Simulation summary

## Ti5Os intermetallic (Cmmm)
DFT-r2SCAN results
formation enthalpy: -0.27 eV/atom

## scandium bismuth sulfide Sc4BiS2 (Pnma)
r²SCAN+rVV10, with faces that a learned potential relaxed and DFT didn't results
5 nm particle formation energy from slabs optimized with a machine learning potential rather than DFT: -1.306 eV/atom

## scandium lead carbide Sc3PbC (Pm-3m)
r²SCAN+rVV10 results
formation enthalpy: -0.83 eV/atom

## L12 HoAl3
DFT-r2SCAN results
crystal density: 5.44 g cm⁻³
ΔE vs. competing phases: 7 meV per atom
Fermi-level density of states: 0.27 per eV per atom
experiment: density = 5.324 g/cm³ (cubic, X-ray density)

## N1 O2 Zr5 (C2/c), Cl interstitial defect
DFT-r2SCAN results
remark: with one O atom pushed out of its site, with the framework broken
Eb of one added Cl atom: 0.03 eV

## LaCu8Al4 intermetallic (I4/mmm)
DFT-r2SCAN results
crystal density: 6.71 g cm⁻³
ΔE vs. competing phases: 88 meV per atom
cohesive energy: 4.06 eV/atom
Fermi-level density of states: 0.49 per eV per atom

## ZrPt6Sn intermetallic (P4/mmm)
r²SCAN+rVV10 results
G: 85 GPa
Young's modulus of elasticity: 227 GPa

## molybdenum iron nickel nitride Mo6Fe3NiN2 (P2_1), (100) surface plane
DFT-r2SCAN results
remark: on (100), N next to Mo, H to Fe and Mo
EFS(NH3 dissociation, adjacent fragments, r²SCAN): -2.84 eV